First-principles data

1. aq. Br2 oxidation of In(OH)2(H2O)-PH2 (In-P bond, InP cluster model), 3 further explicit waters, etchant at 1 mol/L, multistep oxidation: ωB97M-V/SMD//B3LYP-D4 (remark: this method missed its lab check; rough, as its top isn't a saddle; the metal has fewer neighbors than in many solids, so may react far more easily than its film; the metal may hold too few waters; ωB97M-V's barriers on metals are below measured ones) Gibbs energy barrier at 25 °C (largest rise from the reactants or any minimum reached first) 10.2 kJ/mol, log10 of the Eyring rate per bond in s⁻¹ (25 °C, 1 mol/L of etchant) 11.0
2. the aqueous oxidation of the Ge-Ge bond of Ge(GeH3)2(OH)-GeH3 (a cluster model of germanium) by H2O2 with HCl, 3 further explicit waters, etchant at 1 mol/L, its parts already together, one-step oxidation: ωB97M-V/SMD//B3LYP-D4 (remark: this method missed its lab check; ωB97M-V's barriers for Ge and SiGe are far above those from measured etch rates) Gibbs energy barrier at 25 °C (largest rise from the reactants or any minimum reached first) 128.2 kJ/mol, log10 of the Eyring rate per bond in s⁻¹ (25 °C, 1 mol/L of preassociated etchant) -9.7
3. HO2⁻ cleavage of the Si–N bond in SiH(OH)2–NHSiH3 (Si3N4 cluster model) in aqueous solution, without O–O bond scission, 3 further explicit waters, etchant at 1 mol/L, associative path: ωB97M-V/SMD//B3LYP-D4 (remark: this method missed its lab check; ωB97M-V's Si-N barriers are far below those from measured etch rates) Gibbs energy barrier at 25 °C (largest rise from the reactants or any minimum reached first) 36.1 kJ/mol, log10 of the Eyring rate per bond in s⁻¹ (25 °C, 1 mol/L of etchant) 6.5, log10 of the second-order Eyring rate constant per bond in L mol⁻¹ s⁻¹ (25 °C, dilute limit) 8.3
4. cluster-model (Si10, H-capped, (100)-like) edge Si(OH)2-Si bond under oxidation by H2O2 with F⁻ in aqueous solution, 3 further explicit waters, etchant at 1 mol/L, its parts already together, an alternative to the lowest path found, multistep oxidation: ωB97M-V/SMD//B3LYP-D4 (remark: this method missed its lab check) Gibbs energy barrier at 25 °C (largest rise from the reactants or any minimum reached first) 62.6 kJ/mol
5. Sn(OH)3-NHSn(OH)3 + HCl reaction in water (Sn–N cleavage, cluster model of an oxidized Sn nitride surface), 3 further explicit waters, etchant at 1 mol/L, its parts already together, a path on which the metal first binds the new group: r2SCAN-D4/SMD//B3LYP-D4 (remark: this method missed its lab check; the metal has fewer neighbors than in many solids, so may react far more easily than its film; the metal may hold too few waters; ωB97M-V's barriers on metals are below measured ones; forms with a further bridge, which can be much lower, were left out) Gibbs energy barrier at 25 °C (largest rise from the reactants or any minimum reached first) 74.0 kJ/mol, log10 of the Eyring rate per bond in s⁻¹ (25 °C, 1 mol/L of preassociated etchant) -0.2
6. the aqueous cleavage of the Ge-O bond of Ge(OH)3-OSiH3 (a cluster model of SiGe's oxide) by water, 2 further explicit waters, in pure water, associative path: r2SCAN-D4/SMD//B3LYP-D4 (remark: this method missed its lab check) Gibbs energy barrier at 25 °C (largest rise from the reactants or any minimum reached first) 41.6 kJ/mol, log10 of the Eyring rate per bond in s⁻¹ (25 °C, in pure water) 5.5
7. aqueous hydrolysis of the Si–N bond in the silicon nitride cluster model Si(NHSiH3)2F–NHSiH3, assisted by acetic acid, 3 further explicit waters, etchant at 1 mol/L, an alternative to the lowest path found, associative path: PBE0-D3(BJ)/SMD//B3LYP-D4 (remark: this method missed its lab check; ωB97M-V's Si-N barriers are far below those from measured etch rates) Gibbs energy barrier at 25 °C (largest rise from the reactants or any minimum reached first) 51.2 kJ/mol
8. splitting of Si(OH)3–CH3 (a cluster mimicking low-k organosilica) at the Si–C bond by HF under aqueous conditions, 4 further explicit waters, etchant at 1 mol/L, associative path: r2SCAN-D4/SMD//B3LYP-D4 (remark: this method missed its lab check) Gibbs energy barrier at 25 °C (largest rise from the reactants or any minimum reached first) 150.8 kJ/mol, log10 of the Eyring rate per bond in s⁻¹ (25 °C, 1 mol/L of etchant) -13.6
9. aqueous cleavage of the Si-O bond of Si(OH)-O at a corner of the cage Si4O6, whose other corners bear H (a cluster model of SiO2) by water (helped by H3PO4), 3 further explicit waters, etchant at 1 mol/L, an alternative to the lowest path found, associative path: PBE0-D3(BJ)/SMD//B3LYP-D4 (remark: this method missed its lab check) Gibbs energy barrier at 25 °C (largest rise from the reactants or any minimum reached first) 63.6 kJ/mol
10. aqueous cleavage of the Ge-Ge bond of Ge(OH)-Ge at a corner of a ten-atom cage cut from germanium and capped with H, as on a (111) face (a cluster model of germanium) by water, 3 further explicit waters, in pure water, an alternative to the lowest path found, direct path with no adduct: r2SCAN-D4/SMD//B3LYP-D4 (remark: this method missed its lab check; rough, as a constrained structure stands in for a saddle; ωB97M-V's barriers for Ge and SiGe are far above those from measured etch rates) Gibbs energy barrier at 25 °C (largest rise from the reactants or any minimum reached first) 135.2 kJ/mol
11. Si–C bond breaking by OH⁻ ions in aqueous solution for SiF3–C6H5, a cluster model of an unexposed or plasma-treated low-k dielectric film, 3 further explicit waters, etchant at 1 mol/L, associative path: ωB97M-V/C-PCM//B3LYP-D4 (remark: this method missed its lab check) Gibbs energy barrier at 25 °C (largest rise from the reactants or any minimum reached first) 125.3 kJ/mol, log10 of the Eyring rate per bond in s⁻¹ (25 °C, 1 mol/L of etchant) -9.2
12. oxidation of the Si-Si bond in the Si(OH)3-Si(SiH3)(GeH3)2 cluster (a model for SiGe) by CH3C(O)OOH in aqueous medium, 3 further explicit waters, etchant at 1 mol/L, multistep oxidation: r2SCAN-D4/SMD//B3LYP-D4 (remark: this method missed its lab check) Gibbs energy barrier at 25 °C (largest rise from the reactants or any minimum reached first) 65.2 kJ/mol, log10 of the Eyring rate per bond in s⁻¹ (25 °C, 1 mol/L of etchant) 1.4
13. the aqueous oxidation of the Si-H bond of Si-H on the dimer of a nine-atom cage cut from Si(100) and capped with H (a cluster model of silicon) by peracetic acid with HF, 3 further explicit waters, etchant at 1 mol/L, its parts already together, an alternative to the lowest path found, multistep oxidation: PBE0-D3(BJ)/SMD//B3LYP-D4 (remark: this method missed its lab check) Gibbs energy barrier at 25 °C (largest rise from the reactants or any minimum reached first) 118.0 kJ/mol
14. Si-O bond cleavage in Si(OH)3-OH by H3PO4 in aqueous solution, no further explicit waters, etchant at 1 mol/L, associative path: PBE0-D3(BJ)/SMD//B3LYP-D4 (remark: this method missed its lab check) Gibbs energy barrier at 25 °C (largest rise from the reactants or any minimum reached first) 55.8 kJ/mol, log10 of the Eyring rate per bond in s⁻¹ (25 °C, 1 mol/L of etchant) 3.0
15. aqueous cleavage of the Si-Si bond of SiF3-SiH2CH3 (a cluster model of carbon-doped silicon) by water, 3 further explicit waters, in pure water, an alternative to the lowest path found, associative path: ωB97M-V/C-PCM//B3LYP-D4 (remark: this method missed its lab check; a structure keeps a stray imaginary mode) Gibbs energy barrier at 25 °C (largest rise from the reactants or any minimum reached first) 142.4 kJ/mol
16. the aqueous cleavage of the Si-N bond of Si(NHSiH3)F2-NHSiH3 (a cluster model of silicon nitride) by H2PO4⁻, 3 further explicit waters, etchant at 1 mol/L, an alternative to the lowest path found, associative path: LC-ωPBE-D3(BJ)/SMD//B3LYP-D4 (remark: this method missed its lab check; ωB97M-V's Si-N barriers are far below those from measured etch rates) Gibbs energy barrier at 25 °C (largest rise from the reactants or any minimum reached first) 40.1 kJ/mol